triclinic C13H10CuN2O6 [P-1]
functional: r²SCAN+rVV10
principal EFG component Vzz at the Cu site: -7.92 ×10²¹ V/m²
asymmetry parameter η of the Cu EFG tensor: 0.05
magnitude of the Cu quadrupole coupling constant: 42.1 MHz
highest NQR transition frequency for Cu: 21.1 MHz

orthorhombic AgF3 [Pnma]
functional: r2SCAN
principal EFG component Vzz at the Ag site: -0.57 ×10²¹ V/m²
asymmetry parameter η of the Ag EFG tensor: 0.27

orthorhombic ThAgCsSe3 [Cmcm]
functional: r²SCAN+rVV10
principal EFG component Vzz at the Th site: 11.8 ×10²¹ V/m²
asymmetry parameter η of the Th EFG tensor: 0.92
magnitude of the Th quadrupole coupling constant: 891 MHz
highest NQR transition frequency for Th: 239 MHz

orthorhombic Al2ZrSc [Pmmm]
functional: r2SCAN
principal EFG component Vzz at the Sc site: -1.55 ×10²¹ V/m²
asymmetry parameter η of the Sc EFG tensor: 0.37
magnitude of the Sc quadrupole coupling constant: 8.24 MHz
highest NQR transition frequency for Sc: 1.74 MHz
principal EFG component Vzz at the Zr site: -3.91 ×10²¹ V/m²
asymmetry parameter η of the Zr EFG tensor: 0.35

orthorhombic Sn2Ga2La3 [Immm]
functional: r2SCAN
principal EFG component Vzz at the Ga site: 3.66 ×10²¹ V/m²
asymmetry parameter η of the Ga EFG tensor: 0.56
magnitude of the Ga quadrupole coupling constant: 15.1 MHz
highest NQR transition frequency for Ga: 7.94 MHz
principal EFG component Vzz at the Sn site: -10.8 ×10²¹ V/m²
asymmetry parameter η of the Sn EFG tensor: 0.40

monoclinic MgBaF6 [C2/m]
functional: r2SCAN
principal EFG component Vzz at the Ba site: -12.4 ×10²¹ V/m²
asymmetry parameter η of the Ba EFG tensor: 0.08
magnitude of the Ba quadrupole coupling constant: 70.6 MHz
highest NQR transition frequency for Ba: 35.3 MHz
principal EFG component Vzz at the Mg site: -2.54 ×10²¹ V/m²
asymmetry parameter η of the Mg EFG tensor: 0.18

orthorhombic CrNa3N3 [Cmc21]
functional: r2SCAN
principal EFG component Vzz at the Cr site: -4.40 ×10²¹ V/m²
asymmetry parameter η of the Cr EFG tensor: 0.20
magnitude of the Cr quadrupole coupling constant: 16.0 MHz
highest NQR transition frequency for Cr: 8.04 MHz

Hf3Pt4Bi2Sb2 [I-42m]
functional: r2SCAN
principal EFG component Vzz at the Bi site: 11.2 ×10²¹ V/m²
asymmetry parameter η of the Bi EFG tensor: 0.10
magnitude of the Bi quadrupole coupling constant: 115 MHz
highest NQR transition frequency for Bi: 19.1 MHz
principal EFG component Vzz at the Sb site: -10.5 ×10²¹ V/m²
asymmetry parameter η of the Sb EFG tensor: 0.05

YPt2In2 [P4/nmm]
functional: r2SCAN
principal EFG component Vzz at the Y site: 8.20 ×10²¹ V/m²
asymmetry parameter η of the Y EFG tensor: 0.00

Ba2CeCdSe5 [Cmc21]
functional: r²SCAN+rVV10
principal EFG component Vzz at the Cd site: 14.0 ×10²¹ V/m²
asymmetry parameter η of the Cd EFG tensor: 0.46

Sc3Ni2Al [P4/mmm]
functional: r2SCAN
principal EFG component Vzz at the Al site: -1.07 ×10²¹ V/m²
asymmetry parameter η of the Al EFG tensor: 0.00
magnitude of the Al quadrupole coupling constant: 3.80 MHz
highest NQR transition frequency for Al: 1.14 MHz

Ca8Rh3Pd2 [Cmmm]
functional: r2SCAN
principal EFG component Vzz at the Pd site: -4.03 ×10²¹ V/m²
asymmetry parameter η of the Pd EFG tensor: 0.03
magnitude of the Pd quadrupole coupling constant: 64.3 MHz
highest NQR transition frequency for Pd: 19.3 MHz

monoclinic LaTlGeS4 [P21/m]
functional: r²SCAN+rVV10
principal EFG component Vzz at the Tl site: 5.70 ×10²¹ V/m²
asymmetry parameter η of the Tl EFG tensor: 0.18
principal EFG component Vzz at the La site: 8.85 ×10²¹ V/m²
asymmetry parameter η of the La EFG tensor: 0.95
magnitude of the La quadrupole coupling constant: 44.1 MHz
highest NQR transition frequency for La: 8.52 MHz

rhombohedral Ga4Ir2NiSr [R-3m]
functional: r2SCAN
principal EFG component Vzz at the Sr site: -0.68 ×10²¹ V/m²
asymmetry parameter η of the Sr EFG tensor: 0.00
magnitude of the Sr quadrupole coupling constant: 4.99 MHz
highest NQR transition frequency for Sr: 0.831 MHz
principal EFG component Vzz at the Ni site: 1.11 ×10²¹ V/m²
asymmetry parameter η of the Ni EFG tensor: 0.00

cubic Pd20Y3Ge6 [Fm-3m]
functional: r2SCAN
principal EFG component Vzz at the Ge site: 3.87 ×10²¹ V/m²
asymmetry parameter η of the Ge EFG tensor: 0.00
magnitude of the Ge quadrupole coupling constant: 18.4 MHz
highest NQR transition frequency for Ge: 3.06 MHz

beta-Nb2C [P-31m]
functional: r2SCAN
principal EFG component Vzz at the Nb site: -9.64 ×10²¹ V/m²
asymmetry parameter η of the Nb EFG tensor: 0.81
magnitude of the Nb quadrupole coupling constant: 74.6 MHz
highest NQR transition frequency for Nb: 11.7 MHz